Calculated properties

crystal, case, functional, remark, result
"solution-phase Si-Si bond oxidation of Si(SiH3)(OH)2-SiH3 (Si cluster model, oxidizer: HOCl, solvent: water)", "extra explicit H2O: 3, etchant: 1 mol/L, mechanism: one-step oxidation", ωB97M-V/C-PCM//B3LYP-D4, "this method missed its lab check; the change with temperature is unreliable; only the oxidant's O transfer was searched, and its Cl transfer may be much faster", base-10 logarithm of the per-bond Eyring rate in s⁻¹ at 80 °C and an etchant concentration of 1 mol L⁻¹ -1.2
cleavage of the Mo–O bond by aqueous OH⁻ in the MoO2(OH)-OMoO2OH cluster model of MoO3, "no additional explicit waters, 1 M etchant, hydrolysis path", r2SCAN-D4/SMD//B3LYP-D4, "this method missed its lab check; the change with temperature is unreliable; the metal has fewer neighbors than in many solids, so may react far more easily than its film; the metal may hold too few waters; with so few waters the barrier may be far off; ωB97M-V's barriers on metals are below measured ones; forms with a further bridge, which can be much lower, were left out", base-10 logarithm of the per-bond Eyring rate in s⁻¹ at 80 °C and an etchant concentration of 1 mol L⁻¹ 9.6
the aqueous oxidation of the Ge-Ge bond of Ge(GeH3)3-GeH3 (a cluster model of germanium) by H2O2, "3 further explicit waters, etchant at 1 mol/L, one-step oxidation", ωB97M-V/SMD//B3LYP-D4, this method missed its lab check; ωB97M-V's barriers for Ge and SiGe are far above those from measured etch rates, "base-10 logarithm of the per-bond Eyring rate in s⁻¹ at 25 °C and an etchant concentration of 1 mol L⁻¹ -17.7; log k_2 (Eyring, per bond, k_2 in M⁻¹ s⁻¹, 25 °C, infinite dilution) -17.7"
the aqueous cleavage of the Si-Ge bond of SiH2(GeH3)-GeH3 (a cluster model of SiGe) by HF2⁻, "1 further explicit water, etchant at 1 mol/L, associative path", DLPNO-CCSD(T)/CBS//B3LYP-D4 plus ωB97M-V/SMD solvation, this method missed its lab check; the change with temperature is unreliable; a lower path may exist; with so few waters the barrier may be far off; ωB97M-V's barriers for Ge and SiGe are far above those from measured etch rates, base-10 logarithm of the per-bond Eyring rate in s⁻¹ at 80 °C and an etchant concentration of 1 mol L⁻¹ -4.1
"aqueous-phase reaction of H3PO4, aided by H3O⁺, with the silicon nitride model compound Si(OH)3-NHSiH3 to break the Si–N bond", "3 additional explicit water molecules, 1 M preassociated etchant, associative pathway", r2SCAN-D4/SMD//B3LYP-D4, this method missed its lab check; the change with temperature is unreliable; ωB97M-V's Si-N barriers are far below those from measured etch rates, lg(k/s⁻¹) per bond from Eyring theory at 80 °C and c(preassociated etchant) = 1 mol/L 5.7; lg(k/s⁻¹) per bond from Eyring theory at 160 °C and c(preassociated etchant) = 1 mol/L 4.9
the aqueous cleavage of the Si-O bond of SiF3-OGa(OH)2(H2O) (a cluster model of a silicate of Ga) by H3PO4, "3 further explicit waters, etchant at 1 mol/L, associative path", LC-ωPBE-D3(BJ)/SMD//B3LYP-D4, "this method missed its lab check; the change with temperature is unreliable; the metal has fewer neighbors than in many solids, so may react far more easily than its film; the metal may hold too few waters; forms with a further bridge, which can be much lower, were left out", base-10 logarithm of the per-bond Eyring rate in s⁻¹ at 80 °C and an etchant concentration of 1 mol L⁻¹ 7.7; base-10 logarithm of the per-bond Eyring rate in s⁻¹ at 160 °C and an etchant concentration of 1 mol L⁻¹ 7.1
the aqueous cleavage of the Si-O bond of Si(OH)2-O in the ring Si(OH)2O(SiH2O)4 (a cluster model of SiO2) by H2PO4⁻, "3 further explicit waters, etchant at 1 mol/L, associative path", LC-ωPBE-D3(BJ)/SMD//B3LYP-D4, this method missed its lab check; the change with temperature is unreliable, base-10 logarithm of the per-bond Eyring rate in s⁻¹ at 80 °C and an etchant concentration of 1 mol L⁻¹ 4.6; base-10 logarithm of the per-bond Eyring rate in s⁻¹ at 160 °C and an etchant concentration of 1 mol L⁻¹ 4.1
"aqueous-phase reaction of H3PO4, aided by H3O⁺, with the silicon nitride model compound Si(NH2)F2-N(SiH3)2 to break the Si–N bond", "3 additional explicit water molecules, 1 M preassociated etchant, associative pathway", PBE0-D3(BJ)/SMD//B3LYP-D4, "this method missed its lab check; the change with temperature is unreliable; probably overstates the barrier, as another protonated group would leave first; ωB97M-V's Si-N barriers are far below those from measured etch rates", lg(k/s⁻¹) per bond from Eyring theory at 80 °C and c(preassociated etchant) = 1 mol/L 8.5; lg(k/s⁻¹) per bond from Eyring theory at 160 °C and c(preassociated etchant) = 1 mol/L 8.5
Si–H oxidation in Si(SiH3)3–H (Si cluster model) by H2O2(aq), "1 extra explicit H2O, etchant concentration 1 mol/L, multi-step oxidative route", PBE0-D3(BJ)/SMD//B3LYP-D4, this method missed its lab check; the change with temperature is unreliable, base-10 logarithm of the per-bond Eyring rate in s⁻¹ at 80 °C and an etchant concentration of 1 mol L⁻¹ -10.5
Si-H bond cleavage in Si(GeH3)3-H (SiGe cluster model) by aqueous NH2O⁻, "microsolvated by 3 extra waters, 1 mol/L etchant, associative route", PBE0-D3(BJ)/SMD//B3LYP-D4, this method missed its lab check; the change with temperature is unreliable, base-10 logarithm of the per-bond Eyring rate in s⁻¹ at 80 °C and an etchant concentration of 1 mol L⁻¹ 0.5
the aqueous oxidation of the In-As bond of In(OH)2(H2O)-AsH2 (a cluster model of InAs) by H2O2, "3 further explicit waters, etchant at 1 mol/L, multistep oxidation", r2SCAN-D4/SMD//B3LYP-D4, "this method missed its lab check; the change with temperature is unreliable; the metal has fewer neighbors than in many solids, so may react far more easily than its film; the metal may hold too few waters; ωB97M-V's barriers on metals are below measured ones", base-10 logarithm of the per-bond Eyring rate in s⁻¹ at 80 °C and an etchant concentration of 1 mol L⁻¹ 2.7
water-induced Si–Si bond scission in the Si(SiH3)(OH)2-SiH3 cluster model of silicon in aqueous solution, "1 additional explicit water molecule(s), neat water, associative pathway", DLPNO-CCSD(T)/CBS//B3LYP-D4 plus ωB97M-V/SMD solvation, this method missed its lab check; the change with temperature is unreliable, common logarithm of the transition-state theory (TST) rate per bond per second in pure water at 80 °C -7.0; common logarithm of the transition-state theory (TST) rate per bond per second in pure water at 160 °C -4.6
aqueous reaction of the OH⁻ ion with HfF3-NH2 (a model cluster for the oxidised surface of hafnium nitride) that breaks the Hf–N bond, hydrolysis in 1 M etchant with 3 extra explicit solvent waters, r2SCAN-D4/SMD//B3LYP-D4, "this method missed its lab check; the change with temperature is unreliable; the metal has fewer neighbors than in many solids, so may react far more easily than its film; the metal may hold too few waters; ωB97M-V's barriers on metals are below measured ones", base-10 logarithm of the per-bond Eyring rate in s⁻¹ at 80 °C and an etchant concentration of 1 mol L⁻¹ 5.6
Si–O bond cleavage in the borosilicate glass cluster model Si(OH)3–OB(OH)3⁻ by aqueous H2PO4⁻, "microsolvated by 3 extra waters, 1 mol/L etchant, associative route", r2SCAN-D4/SMD//B3LYP-D4, this method missed its lab check; the change with temperature is unreliable; continuum solvation is poor at so high a charge, base-10 logarithm of the per-bond Eyring rate in s⁻¹ at 80 °C and an etchant concentration of 1 mol L⁻¹ 5.0; base-10 logarithm of the per-bond Eyring rate in s⁻¹ at 160 °C and an etchant concentration of 1 mol L⁻¹ 5.0
"silicon nitride Si-N scission by OH⁻ with N(CH3)4⁺ (aqueous, cluster model Si(NHSiH3)F2-NHSiH3)", "3 additional explicit water molecules, 1 M preassociated etchant, associative pathway", LC-ωPBE-D3(BJ)/SMD//B3LYP-D4, this method missed its lab check; the change with temperature is unreliable; ωB97M-V's Si-N barriers are far below those from measured etch rates, lg(k/s⁻¹) per bond from Eyring theory at 80 °C and c(preassociated etchant) = 1 mol/L 5.6
aqueous oxidation of the Si-H bond of Si-H on the dimer of a nine-atom cage cut from Si(100) and capped with H (a cluster model of silicon) by peracetic acid with HF, "extra explicit H2O: 3, etchant: 1 M and preassociated, oxidation: single-step", ωB97M-V/C-PCM//B3LYP-D4, this method missed its lab check; the change with temperature is unreliable, lg(k/s⁻¹) per bond from Eyring theory at 80 °C and c(preassociated etchant) = 1 mol/L -9.6
the aqueous cleavage of the Zr-O bond of Zr(OSiH3)2(OH)-OSiH3 (a cluster model of a silicate of Zr) by acid hydrolysis with H3O⁺, "3 further explicit waters, etchant at 1 mol/L, hydrolysis", LC-ωPBE-D3(BJ)/SMD//B3LYP-D4, "this method missed its lab check; the change with temperature is unreliable; the metal has fewer neighbors than in many solids, so may react far more easily than its film; the metal may hold too few waters; ωB97M-V's barriers on metals are below measured ones; forms with a further bridge, which can be much lower, were left out", base-10 logarithm of the per-bond Eyring rate in s⁻¹ at 80 °C and an etchant concentration of 1 mol L⁻¹ 6.1; base-10 logarithm of the per-bond Eyring rate in s⁻¹ at 160 °C and an etchant concentration of 1 mol L⁻¹ 7.5
the aqueous cleavage of the Si-N bond of SiCl(OH)2-NHSiH3 (a cluster model of nitride with leftover Cl) by two HF, "3 further explicit waters, etchant at 1 mol/L, its parts already together, associative path", DLPNO-CCSD(T)/CBS//B3LYP-D4 plus ωB97M-V/SMD solvation, this method missed its lab check; the change with temperature is unreliable; ωB97M-V's Si-N barriers are far below those from measured etch rates, lg(k/s⁻¹) per bond from Eyring theory at 80 °C and c(preassociated etchant) = 1 mol/L 2.5
aqueous reaction between HF and SiF3-C(SiH3)3 (a cluster analogue of SiC or SiCO) that breaks the Si–C linkage, "microsolvated by 3 extra waters, 1 mol/L etchant, associative route", ωB97M-V/C-PCM//B3LYP-D4, this method missed its lab check; the change with temperature is unreliable, base-10 logarithm of the per-bond Eyring rate in s⁻¹ at 80 °C and an etchant concentration of 1 mol L⁻¹ -9.7
aqueous Si-Si cleavage reaction between HF and the Si(OH)3-Si(SiH3)3 cluster model of silicon, "microsolvated by 3 extra waters, 1 mol/L etchant, associative route", PBE0-D3(BJ)/SMD//B3LYP-D4, this method missed its lab check; the change with temperature is unreliable, base-10 logarithm of the per-bond Eyring rate in s⁻¹ at 80 °C and an etchant concentration of 1 mol L⁻¹ 3.1
"aqueous cleavage of the Si-C bond of SiF3-CH=CH2 (a cluster model of a low-k film, as made or after a plasma) by acid hydrolysis with H3O⁺", "microsolvated by 3 extra waters, 1 mol/L etchant, associative route", PBE0-D3(BJ)/SMD//B3LYP-D4, "this method missed its lab check; the change with temperature is unreliable; probably too high, as the hydronium must stay beside the bond", base-10 logarithm of the per-bond Eyring rate in s⁻¹ at 80 °C and an etchant concentration of 1 mol L⁻¹ -9.7; base-10 logarithm of the per-bond Eyring rate in s⁻¹ at 160 °C and an etchant concentration of 1 mol L⁻¹ -7.5
Si-C bond-breaking step in wet etching of low-k SiCOH (modeled by the Si(OH)2F-CH3 cluster) by aqueous NH2O⁻, "microsolvated by 3 extra waters, 1 mol/L etchant, associative route", r2SCAN-D4/SMD//B3LYP-D4, "this method missed its lab check; the change with temperature is unreliable; B3LYP-D4 and ωB97M-V disagree, so the saddle may be misplaced", base-10 logarithm of the per-bond Eyring rate in s⁻¹ at 80 °C and an etchant concentration of 1 mol L⁻¹ -7.8
cleavage of the Si–N bond by aqueous H2F3⁻ in the Si(CH3)2(NH2)-NHSiH3 cluster model of SiCN, "microsolvated by 3 extra waters, 1 mol/L etchant, associative route", r2SCAN-D4/SMD//B3LYP-D4, "this method missed its lab check; the change with temperature is unreliable; probably overstates the barrier, as another protonated group would leave first; ωB97M-V's Si-N barriers are far below those from measured etch rates", base-10 logarithm of the per-bond Eyring rate in s⁻¹ at 80 °C and an etchant concentration of 1 mol L⁻¹ 6.3
the aqueous oxidation of the Si-H bond of Si(SiH3)F2-H (a cluster model of silicon) by ClO⁻, "3 further explicit waters, etchant at 1 mol/L, multistep oxidation", LC-ωPBE-D3(BJ)/SMD//B3LYP-D4, "this method missed its lab check; the change with temperature is unreliable; only the oxidant's O transfer was searched, and its Cl transfer may be much faster", base-10 logarithm of the per-bond Eyring rate in s⁻¹ at 80 °C and an etchant concentration of 1 mol L⁻¹ 1.9